Calculations on Zr3TiNi4Ge4 in P-43m with DFT-HSE06 yield a ΔEf of -0.9 eV atom⁻¹.

Calculations on a (11-20)-oriented surface of Cd3HgS2Se2 in R3m (10.5 Å film) with DFT-HSE06 yield a mean NN distance of 2.546 Å, a film thickness measured between the outermost atomic centers of 9.092 Å and a separation of the closest pair of atoms of 2.457 Å.